- TaZrCN (No. 156), uniaxial strain ε = +1.2% along [1$\bar{1}$00]: r2SCAN+D3(BJ)-ATM atomic volume 11.9 Å³ per atom